Calculations on the point defect Li_Ga in ordered Ga0.875Al0.125As (space group F-43m, cubic) (ordered-alloy host, defect on the 24g position with 4 As neighbours (mean distance 2.46 Å), pure elements as chemical-potential references, Δμ = 0) with hybrid DFT (HSE06) (remark: not checked against measurements) yield an energy of defect formation with the Fermi level at the gap centre of 0.96 eV, a defect charge state q (EF at midgap) of -2 e, an energy of formation for net charge -1 with the electron chemical potential at the VBM of 2.08 eV and an energy of formation for net charge -2 with the electron chemical potential at the VBM of 2.45 eV.